Within DFT (r2SCAN), orthorhombic Bi₂GeO₅ (Cmc2₁) is found to have a formation energy of -1.53 eV/atom.

Within DFT (r2SCAN), trigonal Hf₂AgLaN₄ (P3̄m1) is found to have a formation energy of -1.35 eV/atom.

Within ensemble Monte Carlo (on r2SCAN's valleys corrected by HSE06), monoclinic ScBiO₄ (P2/c) (bands: hse06, direction: fastest, kelvin: 300, field: 300, length: 50) is found to have an electron mobility parallel to the electric field (Monte Carlo) of 170 cm2/V·s.

orthorhombic Be₄Hf₃LuGe₄ (Fmm2) was studied in DFT (r2SCAN), where its shear modulus of elasticity equals 109 GPa and its tensile modulus equals 257 GPa.

rock-salt sodium fluoride was studied in hybrid DFT (HSE06), where its theoretical minimum direct band gap equals 8.64 eV. Experimentally, it has a band gap of 11.5 eV (approximate).

Within r2SCAN+rVV10, Li17Mg5Pd7Ge7Te4 (R3m) is found to have a shear modulus of elasticity of 27 GPa and a tensile modulus of 70 GPa.

RbRhTe2 (P-3m1) was studied in a model fitted to full electron-phonon transport (PBEsol, on bands fitted to HSE06's, with spin-orbit coupling), where its maximum n-type power factor (direction-averaged, from a model fitted to full matrix elements) equals 73 μW/(cm K²).

Within r2SCAN+rVV10, rhombohedral PtBa₄ (R3̄m) is found to have a magnetization M of 0.01 μ_B/atom.